Simulation summary

According to DFT (r2SCAN), LaRuSi3 [No. 107] has a principal component of the electric field gradient at the lanthanum site of 2.45 ×10²¹ V/m², a (Vxx − Vyy)/Vzz at the La site of 0.00, a magnitude of the La quadrupole coupling constant of 12.2 MHz, a La NQR frequency ν_NQR (highest line) of 2.62 MHz, a principal component of the electric field gradient at the ruthenium site of -2.60 ×10²¹ V/m² and a (Vxx − Vyy)/Vzz at the Ru site of 0.00.

At the DFT (r2SCAN) level, hafnium disilicide (HfSi2) [No. 70] shows a principal component of the electric field gradient at the hafnium site of 6.73 ×10²¹ V/m², a (Vxx − Vyy)/Vzz at the Hf site of 0.52, a magnitude of the Hf quadrupole coupling constant of 549 MHz, a Hf NQR frequency ν_NQR (highest line) of 114 MHz, a principal component of the electric field gradient at the silicon site of -3.98 ×10²¹ V/m² and a (Vxx − Vyy)/Vzz at the Si site of 0.18.

At the r²SCAN+rVV10 level, C11H15FN2O5 [No. 5] shows a principal component of the electric field gradient at the fluorine site of 28.8 ×10²¹ V/m² and a (Vxx − Vyy)/Vzz at the F site of 0.10.

According to r²SCAN+rVV10, Na2AgPSe4 [I-4] has a principal component of the electric field gradient at the silver site of 12.9 ×10²¹ V/m², a (Vxx − Vyy)/Vzz at the Ag site of 0.00, a principal component of the electric field gradient at the phosphorus site of 0.44 ×10²¹ V/m², a (Vxx − Vyy)/Vzz at the P site of 0.00, a principal component of the electric field gradient at the selenium site of 46.6 ×10²¹ V/m² and a (Vxx − Vyy)/Vzz at the Se site of 0.21.